crystal; symmetry; theory; spin Hall conductivity (r2SCAN) [ħ/e S/cm]; collinear spin Hall conductivity from r2SCAN with spins parallel to the spin current [ħ/e S/cm]
Pt5ZnAs (platinum zinc arsenide); No. 123; r²SCAN, intrinsic part, bands filled at 300 K; 332; 36
BiSnTe2 (bismuth tin telluride); No. 166; r²SCAN, intrinsic part, bands filled at 300 K; 174; 32
tantalum hemicarbide; No. 58; r²SCAN, intrinsic part, bands filled at 300 K; -1101; 76
HfTa2Bi intermetallic; No. 63; r²SCAN, intrinsic part, bands filled at 300 K; -618; 392
PdPt2 intermetallic; No. 194; r²SCAN, intrinsic part, bands filled at 300 K; 2024; 74
Tl4PbBi3 intermetallic; No. 229; r²SCAN, intrinsic part, bands filled at 300 K; 1268; 0
Ba4Pt9Au3 intermetallic; No. 166; r²SCAN, intrinsic part, bands filled at 300 K; 687; 1094
B2 osmium monosilicide; -; r²SCAN, intrinsic part, bands filled at 300 K; -269; 0
HfTa23C12 (hafnium tantalum carbide); No. 156; r²SCAN, intrinsic part, bands filled at 300 K; -1282; 74
Nb3Au intermetallic; No. 221; r²SCAN, intrinsic part, bands filled at 300 K; -168; 0
Bi2SbAs; R3m; r²SCAN, intrinsic part, bands filled at 300 K; 576; 376
Ti2WOs; Fm-3m; r²SCAN, intrinsic part, bands filled at 300 K; -87; 0
Nb3Re intermetallic; No. 223; r²SCAN, intrinsic part, bands filled at 300 K; -312; 0
Lu2Hf2N3 (lutetium hafnium nitride); No. 12; r²SCAN, intrinsic part, bands filled at 300 K; -400; 223
ScSnTe (scandium tin telluride); No. 129; r²SCAN, intrinsic part, bands filled at 300 K; -12; 138
B19 WIr; Pmma; r²SCAN, intrinsic part, bands filled at 300 K; -223; 155
Ta13Nb2; P42/mnm; r²SCAN, intrinsic part, bands filled at 300 K; -138; 214
Rh4PbBi3 intermetallic; No. 187; r²SCAN, intrinsic part, bands filled at 300 K; -26; 106
HfTa2N2 (hafnium tantalum nitride); No. 166; r²SCAN, intrinsic part, bands filled at 300 K; -824; 180
Ba2Pt5Hg intermetallic; No. 10; r²SCAN, intrinsic part, bands filled at 300 K; 496; 769
Ta8MoGa2Sn; P42/mmc; r²SCAN, intrinsic part, bands filled at 300 K; -540; 346
PtAuInBi; P3m1; r²SCAN, intrinsic part, bands filled at 300 K; -295; 253
Hf3Ta2C5 (hafnium tantalum carbide); No. 71; r²SCAN, intrinsic part, bands filled at 300 K; -185; 50
Ta2AuC (tantalum gold carbide); No. 194; r²SCAN, intrinsic part, bands filled at 300 K; -317; 120
Ta2Se (tantalum selenide); No. 123; r²SCAN, intrinsic part, bands filled at 300 K; -482; 713